| crystal | symmetry | case | method | remark | result |
|---|---|---|---|---|---|
| HfN | Fm-3m | Au migration by the vacancy mechanism, on N's site, paired with a vacancy of N | DFT (r2SCAN) | - | Bader charge of Au (in the lowest state) -1.74 e; magnetic moment of Au (in the lowest state) 0.0 μB; relaxation volume (in the lowest state) 18.0 Å³; shortest Au-Hf distance (in the lowest state) 2.50 Å; shortest Au-N distance (in the lowest state) 3.22 Å |
| zircon-type HfSiO4 | - | H–N defect pair (H_i–N_O), charge 0, C1 symmetry, local vibrational mode: the highest of 3, mainly a stretch of N-H | HSE06 at r2SCAN's lattice | - | harmonic wavenumber 3400 cm-1 |
| bare Co(0001) | - | reaction MoO2Br2 → MoO2Br* + Br*, 0.84 nm² cell, gas at 10 Pa | transition-state theory on rev-vdW-DF2//r2SCAN+rVV10 | this method missed its lab check on sticking probabilities; the adsorbed molecule has a nearly broken bond | log10 of the forward rate per site in s⁻¹, ignoring the reverse reaction (250 °C) 4.1 |
| bare, unpassivated NiSi(010) (space group No. 62, Pnma setting, b shortest) | - | C atom (in C3NiO3; bonded to O and Ni, and to Ni of the surface) of reacted Ni(CO)4 (split into C3NiO3 (on Ni and Si) and CO (on Ni)), coverage 0.89 per nm² | PBEsol ΔSCF on r2SCAN+rVV10 geometries | its lab check passed, but had no case like this; the thin slab distorts; the surface is metastable, as it has a lower form; other products may be lower | core-level C 1s binding energy (from the Fermi level, calibrated to one measured line) 286.16 eV |
| reaction 3 Mo(PF3)6(g) + 2 SiH2Cl2(g) → Mo3Si(s) + SiCl4(g) + 18 PF3(g) + 2 H2(g) | - | - | RPBE//rev-vdW-DF2 | this method missed its lab check, putting depositions too far uphill | electronic reaction energy 4.39 eV; reaction free energy with each gas at 1 bar (200 °C) -9.15 eV; reaction free energy with each gas at 1 bar (300 °C) -11.69 eV; reaction free energy with each gas at 1 bar (400 °C) -14.18 eV |
| the aqueous oxidation of the Si-Si bond of Si(OSiH3)3-SiH3 (a cluster model of silicon under its native oxide) by H2O2 | - | 3 further explicit waters, etchant at 1 mol/L, one-step oxidation | r2SCAN-D4/SMD//B3LYP-D4 | this method missed its lab check | Gibbs energy barrier at 25 °C (largest rise from the reactants or any minimum reached first) 58.2 kJ/mol; log10 of the Eyring rate per bond in s⁻¹ (25 °C, 1 mol/L of etchant) 2.6 |
| amorphous-phase InGaZnO4 | - | Ga atom (bonded to 5 O; to 6 O without the defect; 2.25 Å from the defect) at an O vacancy holding one H (charge +1; as H on metal; the missing O was bonded to 2 In, 1 Ga and 1 Zn; nearest metals In at 2.0 Å, Zn at 2.1 Å, Ga at 2.2 Å, In at 2.8 Å and Zn at 3.2 Å) | DFT (r2SCAN) | such values missed their lab check; a learned potential made the glass | quadrupole coupling C_Q of ⁷¹Ga 19.4 MHz; field-gradient asymmetry η 0.33 |
| a-Si3N4 with 4.3 NH2/nm² and 4.3 NH/nm² | - | reaction N-H* + MoCl5 → N-MoCl4* + HCl at a full inhibitor layer of 1,2-ethanedithiol (bound by ethanedithiol + NH2* → C2H5S2* + NH3; 3.4 per nm²), 1.16 nm² cell, gas at 10 Pa | transition-state theory on r2SCAN+rVV10 | not checked against measurements; its edge-sharing tetrahedra may be unusually reactive; one patch of a glass that a learned potential made; the reference layer relaxed to a lower form; the slab has a lower form; with estimated vibrations | log10 of the net rate per site in s⁻¹, ignoring competing reactions (250 °C) -14.5; log10 of the net rate per site in s⁻¹, ignoring competing reactions (400 °C) -11.7; log10 of the net rate per site in s⁻¹, ignoring competing reactions (550 °C) -9.9 |
| gas-phase EI fragmentation pathway AsH(OH) + e⁻ → As(OH) + H⁺ + 2e⁻ | - | - | PBE0-D3(BJ)//ωB97X-D3(BJ) | not checked against measurements | thermochemical threshold energy at 0 K 16.39 eV |
| gas-phase EI fragmentation pathway AlHI2 + e⁻ → AlHI + I⁺ + 2e⁻ | - | - | B2GP-PLYP-D3(BJ)//ωB97X-D3(BJ) | not checked against measurements | thermochemical threshold energy at 0 K 13.73 eV |
| amorphous SiO2 (OH/Si = 1/6, modeled as Si36O75H6) | - | reaction Si-OH + NH3 → Si-NH2 + H2O of one molecule with one Si-OH bond, at one 1.61 Å bond picked for a low transition state, with the attacked Si bonded to 4 O, and the leaving O to 1 H and 1 Si at an angle of 131° to the bond | r2SCAN on r2SCAN+rVV10 geometries | barely checked against measurements; the glass is a bond-switching model; other bonds change too; probably about 0.2 eV too low, to judge by coupled cluster on molecules; the highest of 2 saddles | transition-state energy (relative to the free gas and the empty glass) 1.06 eV; activation barrier (from the molecule's lowest state beside the bond) 1.18 eV |
| bixbyite In2O3 | Ia-3 | S on O's site, net spin 0 μB at charge +6 and 1 μB at charge +5 | HISS | it has rearranged away from the named sites; the same atoms are lower as another defect; one charge is never the lowest (negative U); an unsure charge correction; one vibration describes it poorly; the host also self-traps holes; from an extrapolated curve; such barriers missed their lab check, and real ones can be far lower | Marcus capture barrier (hole capture at charge +5) 0.10 eV |
| gas-phase dissociative electron attachment e⁻ + InMe3(SMe2) → InMe2(SMe2) + CH3⁻ | - | - | r2SCAN-D4//ωB97X-D3(BJ) | not checked against measurements | thermochemical threshold energy at 0 K 2.64 eV |
| SiO2 on Si0.75Ge0.25(001) strained to Si | - | Si dangling bond (backed by two Si and one Ge, a centre of the Pb family) near the interface, 0.9 Å into the Si0.75Ge0.25 from interface 1, total charge +1, reaction: Si-H + H in a bond of the channel → bare Si + H2 | HSE06 + transition-state theory with a kT/h prefactor | one path at one site in one model; the reactants have a lower arrangement; this method missed its lab check | log10 of the zero-point-corrected forward rate per second (at 125 °C) 2.3; log10 of the zero-point-corrected forward rate per second (at 400 °C) 6.9 |
| hexagonal Ru | P63/mmc | Ru-site W at the energy barrier top for 1/3[-12-10] shear on (10-10) | PBEsol on r2SCAN geometries | not checked against measurements; the reference site may not be converged | segregation energy (on the site nearest the fault plane, negative if bound) -0.245 eV |
| orthorhombic zirconium silicide ZrSi | Cmcm | Si self-interstitial | DFT (r2SCAN) | not checked against measurements; a lower path may exist | migration volume (along b) 5.8 Å³; Vineyard attempt frequency (along b) 64 THz; magnitude of the saddle's imaginary frequency (along b) 1.8 THz |
| polar orthorhombic (Pca21) HfO2 with La on 3.12% of the cation sites and Nb on 3.12% of the cation sites | - | stress-free, one quasi-random Hf30LaNbO64 cell | r2SCAN+rVV10 | not checked against measurements | lattice constant a 5.246 Å; lattice constant b 5.037 Å; lattice constant c 5.062 Å |
| solid Ru(C5H4Me)(CO)2Cl | - | molecular crystal, space group P21/c, 4 formula units per primitive cell | rev-vdW-DF2 | - | density 1.965 g/cm³; lattice constant along the unique axis 9.878 Å; lowest optical phonon wavenumber at Γ 19 cm-1 |
| amorphous ternary oxide containing indium and zinc in a mole ratio of 1 to 3 | - | O atom (of those within 4 Å) whose 1s level changes most at an O vacancy (charge +2) | HSE06 ΔSCF on r2SCAN geometries | not checked against measurements; a learned potential made the glass; without the cell's charged background, about 0.2 eV higher per unit of positive charge; some sites include a lasting rearrangement of the glass | core-level O 1s binding-energy shift (relative to its element's mean in the defect-free film, mean over 16 sites) 0.24 eV; core-level O 1s binding-energy shift (relative to its element's mean in the defect-free film, lowest of 16 sites) -0.62 eV; core-level O 1s binding-energy shift (relative to its element's mean in the defect-free film, highest of 16 sites) 0.92 eV; core-level O 1s binding-energy shift (relative to its element's mean in the defect-free film, mean over the 4 sites where it's bonded to 2 In and 2 Zn) 0.24 eV; core-level O 1s binding-energy shift (relative to its element's mean in the defect-free film, mean over the 6 sites where it's bonded to 1 In and 3 Zn) 0.35 eV; core-level O 1s binding-energy shift (relative to its element's mean in the defect-free film, mean over the 3 sites where it's bonded to 4 Zn) 0.33 eV |
| sp²-bonded a-BN | - | one NH3 molecule, at one cell's bottleneck, in a ring of 8 B and 8 N atoms, centred 2.24 Å from the nearest atom of the undisturbed glass, closest contact H to N 2.07 Å, at the transition state | r2SCAN+rVV10 | the glass is a bond-switching model; for the intact gas, which may also react with the glass; a lower path may be missing | harmonic wavenumber of the guest with the glass held still (highest mode) 3680 cm-1; harmonic wavenumber of the guest with the glass held still (2nd highest mode) 3580 cm-1; harmonic wavenumber of the guest with the glass held still (3rd highest mode) 3480 cm-1; harmonic wavenumber of the guest with the glass held still (4th highest mode) 1660 cm-1; harmonic wavenumber of the guest with the glass held still (5th highest mode) 1610 cm-1; harmonic wavenumber of the guest with the glass held still (6th highest mode) 1160 cm-1 |
| clean (111) surface of iridium | - | surface Ir atom (bonded to 9 Ir, and to Mo of the adsorbate; 0.1 Å above the adsorbate-free surface's top heavy atom) beside the adsorbed product of the step MoO2Cl2 → MoO2Cl* + Cl*, coverage 0.98 per nm² | r2SCAN ΔSCF on r2SCAN+rVV10 geometries | its lab check passed, but had no case like this; the product may have lower forms | core-level Ir 4f7/2 binding energy (from the Fermi level, calibrated to one measured line) 60.60 eV; core-level Ir 4f7/2 binding-energy shift (relative to the substrate's own line) -0.21 eV; initial-state part of the Ir 4f7/2 shift (relative to the substrate's own line) -0.34 eV; final-state (screening) part of the Ir 4f7/2 shift (relative to the substrate's own line) 0.13 eV |
| orthorhombic iridium silicide IrSi | Pnma | Si self-interstitial | DFT (r2SCAN) | this method missed its lab check on diffusion in compounds; the perfect crystal would probably distort at 0 K; the crystal distorts easily, so it may depend on the cell; may not be converged with the cell's size | activation energy of diffusion, formation plus migration (along b, stoichiometric crystal at 300 °C) 3.67 eV; activation energy of diffusion, formation plus migration (along c, stoichiometric crystal at 300 °C) 3.67 eV |
| gaseous ZrCl2⁻ | - | doublet, anion of: zirconium dichloride | B2GP-PLYP-D3(BJ)//ωB97X-D3(BJ) | - | electronic energy of the quartet relative to the doublet 0.33 eV |
| OH-terminated m-HfO2(-111) (terminal OH: 2.3 nm⁻², bridging OH: 2.3 nm⁻²) | - | Cl atom (in C3H7Cl2Si; bonded to Si, and to Hf of the surface; one of 2 alike) of the adsorbed product of the step O-H* + Si(nPr)Cl3 → O-Si(nPr)Cl2* + HCl, coverage 0.76 per nm² | PBEsol ΔSCF on r2SCAN+rVV10 geometries | its lab check passed, but had no case like this; the product may have lower forms | core-level Cl 2p3/2 binding energy (from the vacuum level of the adsorbate-free surface, calibrated to one measured line) 203.99 eV |
| free pair of neutral manganese and gold atoms | - | lowest electronic state found, head-on collision, by centre-of-mass energy | scalar-relativistic LDA | not checked against measurements | distance of closest approach (at 1 eV) 1.807 Å; distance of closest approach (at 3 eV) 1.730 Å; distance of closest approach (at 10 eV) 1.571 Å; distance of closest approach (at 30 eV) 1.355 Å; distance of closest approach (at 100 eV) 1.090 Å; distance of closest approach (at 300 eV) 0.865 Å |
| vacancy-compensated Sr-doped HfO2 (monoclinic, P21/c) with 3.12% Sr on cation sites and 1.56% vacancies on O sites | - | clamped to the polar phase's (111) plane at +2% biaxial strain, in its own lowest orientation, one quasi-random Hf31SrO63 cell | r2SCAN+rVV10 | - | mean Born effective charge of Sr 2.69 e; mean Born effective charge of Hf 5.13 e; mean Born effective charge of O -2.57 e |
| monoclinic ZrO2 | P21/c | Ge on Zr's site, charge 0, atom: O with 1 Ge at 1.86 Å and 2 Zr at 2.08 to 2.19 Å, 1.9 Å from the defect | DFT (r2SCAN) | - | Bader charge of O (ground state) -1.30 e; change in the Bader charge of O (from the perfect crystal) 0.00 e |
| polar orthorhombic (Pca21) Hf0.5Zr0.5O2 with Te on 12.5% of the cation sites | - | stress-free, one quasi-random Hf14Zr14Te4O64 cell | r2SCAN+rVV10 | - | effective coordination number of O 3.3; mean bond length of O 2.134 Å |
| diamond cubic Si | Fd-3m | S on Si's site next to interstitial Ni, net spin 0 μB at charge 0 and 1 μB at charge -1, in a metastable form at charge 0 | hybrid DFT (HSE06) | it has rearranged away from the named sites; from an extrapolated curve; such barriers missed their lab check, and real ones can be far lower | classical capture barrier from the configuration-coordinate curves (electron capture at charge 0) 0.19 eV |
| HfI4 adsorbed on amorphous SiO2 with 4.1 OH per nm² | - | coverage 0.69 per nm², intact | HSE06-D3//r2SCAN+rVV10 | the same calculation in r2SCAN+rVV10 missed its lab check; one small patch, and a learned potential made the glass; the surface is metastable, as it has a lower form | adsorption energy (negative if bound) -1.65 eV |
| free pair of neutral indium and tin atoms | - | lowest electronic state found, head-on collision, by centre-of-mass energy | scalar-relativistic r2SCAN | not checked against measurements | distance of closest approach (at 1 eV) 2.106 Å; distance of closest approach (at 3 eV) 1.981 Å; distance of closest approach (at 10 eV) 1.757 Å; distance of closest approach (at 30 eV) 1.511 Å; distance of closest approach (at 100 eV) 1.235 Å; distance of closest approach (at 300 eV) 0.987 Å |
| orthorhombic Al-Re compound Al6Re | Cmcm | Re randomly substituted for Al, 6.1 per 100 lattice sites, or 7% of the Al sites, atoms at rest, averaged over directions | PBEsol + Kubo-Greenwood | not checked against measurements; the perfect host distorts too; many defects may have changed form on relaxing | residual resistivity 257 μΩ cm; residual resistivity per defect concentration 42 μΩ cm per % of sites |